Q: What does r2SCAN+D3(BJ) give for Bi2Se2IBr (space group Pm) (+2.4% uniaxial strain along [001], other dimensions held)?
A: The energy relative to the unstrained structure is 2.523 meV/atom and the σ (uniaxial, tension positive) is 0.953 GPa.